{"formula": "BaAg3", "sg": "Pnma", "xc": "r2SCAN", "interband part of Im ε(ω) at a photon energy of 0.5 eV": 61, "interband part of Im ε(ω) at a photon energy of 0.75 eV": 40, "interband part of Im ε(ω) at a photon energy of 1 eV": 29, "interband part of Im ε(ω) at a photon energy of 1.25 eV": 19, "interband part of Im ε(ω) at a photon energy of 1.5 eV": 15, "interband part of Im ε(ω) at a photon energy of 2 eV": 14}
{"formula": "ZrRh4Zn2Al", "sg": "P4/mmm", "xc": "r2SCAN", "interband part of Im ε(ω) at a photon energy of 3 eV": 17, "interband part of Im ε(ω) at a photon energy of 5 eV": 9.3}
{"formula": "HfGeSi", "sg": "Cmcm", "xc": "r2SCAN", "interband part of Im ε(ω) at a photon energy of 0.5 eV": 23, "interband part of Im ε(ω) at a photon energy of 0.75 eV": 27, "interband part of Im ε(ω) at a photon energy of 1 eV": 29, "interband part of Im ε(ω) at a photon energy of 1.25 eV": 25, "interband part of Im ε(ω) at a photon energy of 1.5 eV": 22, "interband part of Im ε(ω) at a photon energy of 2 eV": 23}
{"formula": "TaNb2Mn", "sg": "I4/mmm", "xc": "r2SCAN", "interband part of Im ε(ω) at a photon energy of 0.5 eV": 44, "interband part of Im ε(ω) at a photon energy of 0.75 eV": 45, "interband part of Im ε(ω) at a photon energy of 1 eV": 36, "interband part of Im ε(ω) at a photon energy of 1.25 eV": 39, "interband part of Im ε(ω) at a photon energy of 1.5 eV": 33, "interband part of Im ε(ω) at a photon energy of 2 eV": 26}
{"formula": "Pt1 Si3 V12", "sg": "Pmmm", "xc": "r2SCAN", "interband part of Im ε(ω) at a photon energy of 0.5 eV": 115, "interband part of Im ε(ω) at a photon energy of 0.75 eV": 65, "interband part of Im ε(ω) at a photon energy of 1 eV": 56, "interband part of Im ε(ω) at a photon energy of 1.25 eV": 48, "interband part of Im ε(ω) at a photon energy of 1.5 eV": 46, "interband part of Im ε(ω) at a photon energy of 2 eV": 33}
{"formula": "Ag2 As1 Ge1 Se4", "sg": "P1", "xc": "r2SCAN", "interband part of Im ε(ω) at a photon energy of 0.5 eV": 27, "interband part of Im ε(ω) at a photon energy of 0.75 eV": 14, "interband part of Im ε(ω) at a photon energy of 1 eV": 9.0, "interband part of Im ε(ω) at a photon energy of 1.25 eV": 6.0, "interband part of Im ε(ω) at a photon energy of 1.5 eV": 4.7, "interband part of Im ε(ω) at a photon energy of 2 eV": 12}
{"formula": "Ag1 Ca5 Ga4", "sg": "P4/mmm", "xc": "r2SCAN", "interband part of Im ε(ω) at a photon energy of 0.5 eV": 52, "interband part of Im ε(ω) at a photon energy of 0.75 eV": 27, "interband part of Im ε(ω) at a photon energy of 1 eV": 17, "interband part of Im ε(ω) at a photon energy of 1.25 eV": 15, "interband part of Im ε(ω) at a photon energy of 1.5 eV": 18, "interband part of Im ε(ω) at a photon energy of 2 eV": 8.6}
{"formula": "Y2Ag7", "sg": "Cmcm", "xc": "r2SCAN", "interband part of Im ε(ω) at a photon energy of 0.5 eV": 112, "interband part of Im ε(ω) at a photon energy of 0.75 eV": 54, "interband part of Im ε(ω) at a photon energy of 1 eV": 38, "interband part of Im ε(ω) at a photon energy of 1.25 eV": 27, "interband part of Im ε(ω) at a photon energy of 1.5 eV": 19, "interband part of Im ε(ω) at a photon energy of 2 eV": 12}
{"formula": "Al1 Ga4 In1", "sg": "C2/m", "xc": "r2SCAN", "interband part of Im ε(ω) at a photon energy of 0.5 eV": 145, "interband part of Im ε(ω) at a photon energy of 0.75 eV": 101, "interband part of Im ε(ω) at a photon energy of 1 eV": 100, "interband part of Im ε(ω) at a photon energy of 1.25 eV": 72, "interband part of Im ε(ω) at a photon energy of 1.5 eV": 48, "interband part of Im ε(ω) at a photon energy of 2 eV": 32}
{"formula": "Co3 Pt1", "sg": "Pmmm", "xc": "r2SCAN", "interband part of Im ε(ω) at a photon energy of 3 eV": 16, "interband part of Im ε(ω) at a photon energy of 5 eV": 5.9}
{"formula": "Pt1 Ru1 Sc2", "sg": "P4/mmm", "xc": "r2SCAN", "interband part of Im ε(ω) at a photon energy of 3 eV": 13, "interband part of Im ε(ω) at a photon energy of 5 eV": 12}
{"formula": "Rh1 Zn1 Zr2", "sg": "P4/mmm", "xc": "r2SCAN", "interband part of Im ε(ω) at a photon energy of 3 eV": 10, "interband part of Im ε(ω) at a photon energy of 5 eV": 9.2}
{"formula": "Pt2PdSi", "sg": "Cmcm", "xc": "r2SCAN", "interband part of Im ε(ω) at a photon energy of 0.5 eV": 47, "interband part of Im ε(ω) at a photon energy of 0.75 eV": 39, "interband part of Im ε(ω) at a photon energy of 1 eV": 29, "interband part of Im ε(ω) at a photon energy of 1.25 eV": 23, "interband part of Im ε(ω) at a photon energy of 1.5 eV": 20, "interband part of Im ε(ω) at a photon energy of 2 eV": 17}
{"formula": "Ba1 Cu1 Sb1", "sg": "P6₃/mmc", "xc": "r2SCAN+rVV10", "interband part of Im ε(ω) at a photon energy of 0.5 eV": 0.06, "interband part of Im ε(ω) at a photon energy of 0.75 eV": 0.04, "interband part of Im ε(ω) at a photon energy of 1 eV": 0.28, "interband part of Im ε(ω) at a photon energy of 1.25 eV": 2.4, "interband part of Im ε(ω) at a photon energy of 1.5 eV": 5.4, "interband part of Im ε(ω) at a photon energy of 2 eV": 21}
{"formula": "Ga2 Mg1 Rh2 Sc1", "sg": "P3̄m1", "xc": "r2SCAN", "interband part of Im ε(ω) at a photon energy of 0.5 eV": 41, "interband part of Im ε(ω) at a photon energy of 0.75 eV": 26, "interband part of Im ε(ω) at a photon energy of 1 eV": 26, "interband part of Im ε(ω) at a photon energy of 1.25 eV": 37, "interband part of Im ε(ω) at a photon energy of 1.5 eV": 29, "interband part of Im ε(ω) at a photon energy of 2 eV": 19}
{"formula": "Co4 Mg1 Si6", "sg": "I4̄2m", "xc": "r2SCAN", "interband part of Im ε(ω) at a photon energy of 3 eV": 17, "interband part of Im ε(ω) at a photon energy of 5 eV": 15}
{"formula": "Y2IrSn4", "sg": "Amm2", "xc": "r2SCAN", "interband part of Im ε(ω) at a photon energy of 0.5 eV": 41, "interband part of Im ε(ω) at a photon energy of 0.75 eV": 33, "interband part of Im ε(ω) at a photon energy of 1 eV": 32, "interband part of Im ε(ω) at a photon energy of 1.25 eV": 21, "interband part of Im ε(ω) at a photon energy of 1.5 eV": 17, "interband part of Im ε(ω) at a photon energy of 2 eV": 20}
{"formula": "Cu1 Rh6 Zn5", "sg": "Immm", "xc": "r2SCAN", "interband part of Im ε(ω) at a photon energy of 3 eV": 12, "interband part of Im ε(ω) at a photon energy of 5 eV": 5.0}
{"formula": "ZrRhPdZn", "sg": "I-4m2", "xc": "r2SCAN", "interband part of Im ε(ω) at a photon energy of 0.5 eV": 17, "interband part of Im ε(ω) at a photon energy of 0.75 eV": 17, "interband part of Im ε(ω) at a photon energy of 1 eV": 30, "interband part of Im ε(ω) at a photon energy of 1.25 eV": 29, "interband part of Im ε(ω) at a photon energy of 1.5 eV": 24, "interband part of Im ε(ω) at a photon energy of 2 eV": 21}
{"formula": "Ag1 Mg1 Zn1", "sg": "Imma", "xc": "r2SCAN", "interband part of Im ε(ω) at a photon energy of 3 eV": 10, "interband part of Im ε(ω) at a photon energy of 5 eV": 2.2}
{"formula": "Co1 Ir1 La2 N1", "sg": "P4/mmm", "xc": "r2SCAN", "interband part of Im ε(ω) at a photon energy of 3 eV": 11, "interband part of Im ε(ω) at a photon energy of 5 eV": 7.9}
{"formula": "Ga1 Te3 Y4", "sg": "Cmmm", "xc": "r2SCAN+rVV10", "interband part of Im ε(ω) at a photon energy of 3 eV": 5.7, "interband part of Im ε(ω) at a photon energy of 5 eV": 9.2}
{"formula": "Y5Au2Si2", "sg": "Cmce", "xc": "r2SCAN", "interband part of Im ε(ω) at a photon energy of 0.5 eV": 67, "interband part of Im ε(ω) at a photon energy of 0.75 eV": 44, "interband part of Im ε(ω) at a photon energy of 1 eV": 30, "interband part of Im ε(ω) at a photon energy of 1.25 eV": 21, "interband part of Im ε(ω) at a photon energy of 1.5 eV": 16, "interband part of Im ε(ω) at a photon energy of 2 eV": 14}
{"formula": "1T-NbS₂", "xc": "r2SCAN+rVV10", "interband part of Im ε(ω) at a photon energy of 0.5 eV": 1.4, "interband part of Im ε(ω) at a photon energy of 0.75 eV": 5.9, "interband part of Im ε(ω) at a photon energy of 1 eV": 12, "interband part of Im ε(ω) at a photon energy of 1.25 eV": 12, "interband part of Im ε(ω) at a photon energy of 1.5 eV": 10, "interband part of Im ε(ω) at a photon energy of 2 eV": 5.9}